First-principles data

Within r²SCAN, Al2NP (space group No. 156) (-1% biaxial strain in the (0001) plane) is found to have a softest optical mode frequency at q = 0 (negative if unstable) of 160.1 cm^-1.
Within PBE0@PBE, MoSSe (space group No. 187) (-0.5% uniaxial strain along [0001]) is found to have a theoretical minimum direct energy gap of 2.176 eV.
Ti3IrSi4 (titanium iridium silicide) (space group No. 6) (-0.5% biaxial strain in the (001) plane) was studied in GGA-PBE, where its cell volume per atom equals 14.6 A^3/atom.
Within r2SCAN+D3(BJ), ordered MoS1.5Te0.5 (space group No. 31) is found to have a heat of formation of -0.85 eV per atom.
Within PET-OMat-S+D3(BJ) (machine-learned potential), Y2ScInN4 (space group R3m) is found to have a Hill shear modulus of 104.0 GPa, a VRH Young's modulus of 258.9 GPa, an elastic tensor component C11 of 325.4 GPa, an elastic tensor component C12 of 99.47 GPa, an elastic tensor component C13 of 87.92 GPa and an elastic tensor component C33 of 319.6 GPa.
Within GGA-PBEsol, antiperovskite Fe3GaC (spins alternating (111) planes) (remark: doubtful: it includes the strain energy of another functional's geometry) is found to have an energy relative to the ferromagnetically initialized state of 44.86 meV per Fe atom.
Within LDA, rutile germanium oxide (+1.5% shear strain between [110] and [001]) is found to have a directionally averaged hole effective mass (harmonic mean) of 1.298 mₑ, an E_strained − E_unstrained of 1.001 meV/atom and a shear stress component of 2.354 GPa.
Within PBE+D3, Al2AsP (space group P3m1) (+1.5% biaxial strain in the (10-10) plane) is found to have a theoretical bandgap of 1.55 eV.
LaYSc2O6 (lanthanum yttrium scandium oxide) (space group No. 6) (at 1.5 GPa) was studied in WC, where its electron effective mass m* equals 1.08 mₑ.
HfTa5C6 (hafnium tantalum carbide) (space group No. 164) was studied in PET-OMat-S (machine-learned potential), where its heat of formation equals -0.72 eV per atom.
PbFeO3 (space group Pm-3m) was studied in GGA-PBEsol, where its net magnetic moment μ equals 0.68 μB/atom.
Au5Ni3Sn8 (space group P-3m1) was studied in PET-OMat-S (machine-learned potential), where its cell volume per atom equals 21.0 A^3/atom.